First-principles data

CH$_3$OH adsorbed on the Ir(211) surface with 1.6 preadsorbed Cp ligands per nm² (1.82 nm² surface supercell) was studied in optB88-vdW//rev-vdW-DF2 (remark: the same calculation in rev-vdW-DF2 missed its lab check on clean surfaces; the clean surface's cell may differ in width), where its adsorption energy penalty vs. the clean surface (positive = weaker binding) equals 0.11 eV.
Ni(iPr-amd)2 adsorbed on Al/Ni-terminated NiAl(110) precovered with 21.9 Ni per nm² (1.64 nm² cell, iPr-amd: N,N'-diisopropylacetamidinate) was studied in r2SCAN+rVV10//rev-vdW-DF2 (remark: the same calculation in rev-vdW-DF2 missed its lab check on clean surfaces; may include the slab's own magnetism; it binds differently on the clean surface), where its adsorption energy penalty vs. the clean surface (positive = weaker binding) equals -2.83 eV.
NiCp(NO) adsorbed on Ni/Si-terminated NiSi(111) precovered with 1.9 (Cp) per nm² (1.54 nm² surface supercell) was studied in rev-vdW-DF2 (remark: this method missed its lab check on clean surfaces; the clean surface's cell may differ in width), where its adsorption energy penalty vs. the clean surface (positive = weaker binding) equals 0.15 eV.
Co(Me-amd)2 adsorbed on Si-terminated CoSi2(111) precovered with 6.1 Co per nm² (1.49 nm² cell, Me-amd: N,N'-dimethylacetamidinate) was studied in r2SCAN+rVV10//rev-vdW-DF2 (remark: the same calculation in rev-vdW-DF2 missed its lab check on clean surfaces; may include the slab's own magnetism; may be bound too weakly, as this method favours another spin; it binds differently on the clean surface), where its adsorption energy penalty vs. the clean surface (positive = weaker binding) equals 0.16 eV.
Within r2SCAN+rVV10//rev-vdW-DF2, NH$_2$ adsorbed on Ru(10$\bar{1}$5) precovered with p-cymene at 0.6 molecules per nm² (1.69 nm² cell, cymene: p-cymene) (remark: the same calculation in rev-vdW-DF2 missed its lab check on clean surfaces; the search may have missed a lower arrangement of the layer; the clean surface's cell may differ in width) is found to have an adsorption energy penalty vs. the clean surface (positive = weaker binding) of 0.03 eV.
Within r2SCAN+rVV10//rev-vdW-DF2, AlH3(N(CH3)3) adsorbed on Rh(111) precovered with 1.9 acac per nm² (1.57 nm² cell, acac: acetylacetonate) (remark: the same calculation in rev-vdW-DF2 missed its lab check on clean surfaces; it may split as it lands; the slab's lower magnetic state isn't used; the clean surface's cell may differ in width) is found to have an adsorption energy penalty vs. the clean surface (positive = weaker binding) of 0.41 eV.
Within r2SCAN+rVV10//rev-vdW-DF2, AlH(CH3)2 adsorbed on Al/Sc-terminated Al3Sc(111) precovered with 8.6 Cl per nm² (1.16 nm² cell) (remark: the same calculation in rev-vdW-DF2 missed its lab check on clean surfaces; an adsorbed state may be short-lived; it binds differently on the clean surface) is found to have an adsorption energy penalty vs. the clean surface (positive = weaker binding) of 0.39 eV.
TaI$_5$ on Si-terminated TaSi$_2$(10$\bar{1}$2) with 13.8 H atoms per nm² preadsorbed (1.53 nm² surface supercell) was studied in RPBE//rev-vdW-DF2 (remark: the same calculation in rev-vdW-DF2 missed its lab check on clean surfaces; an adsorbed state may be short-lived; the clean surface was searched harder than the layer; it binds differently on the clean surface), where its adsorption energy penalty vs. the clean surface (positive = weaker binding) equals 1.17 eV.